Computed values

Calculations on the reaction Rh(EtCp)(cod)* + O* → Rh(cyclo[CH2CH2CHCHCH2CHCHCH])(EtCp)* + OH* on Rh(100) (cod: 1,5-cyclooctadiene) with optB88-vdW//rev-vdW-DF2 (remark: this method puts whole depositions too far uphill; an adsorbed state has a lower form, perhaps behind a barrier; a bond is so stretched that an adsorbate may be little more than its pieces) yield a reaction energy with each species adsorbed separately of -1.82 eV.